Simulation summary

LDA run on indium-doped wurtzite Ga0.75Sc0.25N (8.33% of cation sites), 0 GPa, Ga32Sc12In4N48 quasirandom supercell, single configuration (remark: not checked against measurements) finished: static permittivity perpendicular to c (at fixed strain) = 10.85, static permittivity along c (at fixed strain) = 13.03
r2SCAN run on wurtzite AlN with Sr on 12.5% of the cation sites and Si on 12.5% of the cation sites, stress-free, one quasi-random Al36Sr6Si6N48 cell finished: static permittivity perpendicular to c (at fixed strain) = 9.45, static permittivity along c (at fixed strain) = 10.30
r2SCAN run on Si-substituted wurtzite AlN (cation-site fraction 6.25%) with compensating cation vacancies (cation-site fraction 2.08%), 0 GPa, Al44Si3N48 quasirandom supercell, single configuration finished: static permittivity perpendicular to c (at fixed strain) = 7.94, static permittivity along c (at fixed strain) = 9.33
HSE06 run on columnar-ordered Mg-substituted wurtzite ZnO (Mg on 25% of cation sites, filled columns parallel to the c axis), Zn36Mg12O48 supercell, zero stress (remark: not checked against measurements) finished: static permittivity perpendicular to c (at fixed strain) = 7.30, static permittivity along c (at fixed strain) = 8.25
r²SCAN+rVV10 run on magnesium- and germanium-codoped wurtzite AlN, with 12.5% and 12.5% of cation sites occupied, respectively, 0 GPa, Al36Mg6Ge6N48 quasirandom supercell, single configuration finished: static permittivity perpendicular to c (at fixed strain) = 8.15, static permittivity along c (at fixed strain) = 9.45
r2SCAN run on yttrium-doped wurtzite GaN (8.33% of cation sites), (0001) epitaxial film, +2% biaxial strain, alloy modeled by one Ga44Y4N48 SQS (remark: not checked against measurements) finished: static permittivity perpendicular to c (at fixed strain) = 10.86, static permittivity along c (at fixed strain) = 12.12
LDA run on beryllium-doped wurtzite ZnO (8.33% of cation sites), (0001) epitaxial film, -2% biaxial strain, alloy modeled by one Zn44Be4O48 SQS (remark: not checked against measurements) finished: static permittivity perpendicular to c (at fixed strain) = 8.77, static permittivity along c (at fixed strain) = 9.42
r²SCAN+rVV10 run on wurtzite GaN with Zn on 4.17% of the cation sites and Zr on 4.17% of the cation sites, stress-free, one quasi-random Ga44Zn2Zr2N48 cell (remark: not checked against measurements) finished: static permittivity perpendicular to c (at fixed strain) = 9.94, static permittivity along c (at fixed strain) = 11.23
r2SCAN run on boron-doped wurtzite AlN (16.7% of cation sites), (0001) epitaxial film, -3% biaxial strain, alloy modeled by one Al40B8N48 SQS (remark: not checked against measurements) finished: static permittivity perpendicular to c (at fixed strain) = 7.89, static permittivity along c (at fixed strain) = 11.01
r²SCAN+rVV10 run on lanthanum-doped wurtzite AlN (33.3% of cation sites), (0001) epitaxial film, -3% biaxial strain, alloy modeled by one Al32La16N48 SQS (remark: not checked against measurements) finished: static permittivity perpendicular to c (at fixed strain) = 15.56, static permittivity along c (at fixed strain) = 18.21
HSE06 run on magnesium-doped wurtzite BeO (16.7% of cation sites), 0 GPa, Be40Mg8O48 quasirandom supercell, single configuration (remark: not checked against measurements) finished: static permittivity perpendicular to c (at fixed strain) = 7.24, static permittivity along c (at fixed strain) = 8.52, optical permittivity perpendicular to c = 2.91, optical permittivity along c = 2.95
PBEsol run on zinc- and hafnium-codoped wurtzite GaN, with 16.7% and 16.7% of cation sites occupied, respectively, (0001) epitaxial film, -2% biaxial strain, alloy modeled by one Ga32Zn8Hf8N48 SQS (remark: not checked against measurements) finished: static permittivity perpendicular to c (at fixed strain) = 11.04, static permittivity along c (at fixed strain) = 12.90
r2SCAN run on gallium-doped wurtzite AlN (66.7% of cation sites), 0 GPa, Ga32Al16N48 quasirandom supercell, single configuration finished: static permittivity perpendicular to c (at fixed strain) = 8.95, static permittivity along c (at fixed strain) = 10.03
LDA run on magnesium- and tantalum-codoped wurtzite AlN, with 16.7% and 8.33% of cation sites occupied, respectively, (0001) epitaxial film, -1% biaxial strain, alloy modeled by one Al36Mg8Ta4N48 SQS (remark: not checked against measurements) finished: static permittivity perpendicular to c (at fixed strain) = 8.73, static permittivity along c (at fixed strain) = 10.55
r2SCAN run on indium-doped wurtzite Al0.83Sc0.17N (12.5% of cation sites), 0 GPa, Al34Sc8In6N48 quasirandom supercell, single configuration finished: static permittivity perpendicular to c (at fixed strain) = 9.11, static permittivity along c (at fixed strain) = 11.27
PBEsol run on wurtzite GaN with Lu on 33.3% of the cation sites, (0001) film at +3% biaxial strain, one quasi-random Ga32Lu16N48 cell (remark: not checked against measurements) finished: static permittivity perpendicular to c (at fixed strain) = 12.00, static permittivity along c (at fixed strain) = 16.31
HSE06 run on wurtzite AlN with La on 8.33% of the cation sites, with the dopants confined to every second basal plane, stress-free, Al44La4N48 cell finished: static permittivity perpendicular to c (at fixed strain) = 9.37, static permittivity along c (at fixed strain) = 10.41
PBEsol run on gallium-doped wurtzite Al0.75Sc0.25N (16.7% of cation sites), (0001) epitaxial film, +1% biaxial strain, alloy modeled by one Al28Sc12Ga8N48 SQS (remark: not checked against measurements) finished: static permittivity perpendicular to c (at fixed strain) = 10.06, static permittivity along c (at fixed strain) = 13.44
r²SCAN+rVV10 run on boron-doped wurtzite Al0.67Sc0.33N (16.7% of cation sites), (0001) epitaxial film, -1% biaxial strain, alloy modeled by one Al24Sc16B8N48 SQS (remark: not checked against measurements) finished: static permittivity perpendicular to c (at fixed strain) = 11.03, static permittivity along c (at fixed strain) = 15.86
r²SCAN+rVV10 run on strontium- and zirconium-codoped wurtzite GaN, with 25% and 25% of cation sites occupied, respectively, 0 GPa, Ga24Sr12Zr12N48 quasirandom supercell, single configuration (remark: not checked against measurements) finished: static permittivity perpendicular to c (at fixed strain) = 14.71, static permittivity along c (at fixed strain) = 17.87
HSE06 run on indium-doped wurtzite GaN (33.3% of cation sites), 0 GPa, Ga32In16N48 quasirandom supercell, single configuration (remark: not checked against measurements) finished: static permittivity perpendicular to c (at fixed strain) = 10.15, static permittivity along c (at fixed strain) = 11.31
PBEsol run on wurtzite GaN with Gd on 16.7% of the cation sites, (0001) film at +2% biaxial strain, one quasi-random Ga40Gd8N48 cell (remark: not checked against measurements) finished: static permittivity perpendicular to c (at fixed strain) = 12.02, static permittivity along c (at fixed strain) = 14.23
r²SCAN+rVV10 run on wurtzite AlN with Ca on 16.7% of the cation sites and Hf on 16.7% of the cation sites, stress-free, one quasi-random Al32Ca8Hf8N48 cell finished: static permittivity perpendicular to c (at fixed strain) = 9.66, static permittivity along c (at fixed strain) = 12.53
r²SCAN+rVV10 run on calcium- and tantalum-codoped wurtzite AlN, with 8.33% and 4.17% of cation sites occupied, respectively, 0 GPa, Al42Ca4Ta2N48 quasirandom supercell, single configuration finished: static permittivity perpendicular to c (at fixed strain) = 8.52, static permittivity along c (at fixed strain) = 10.22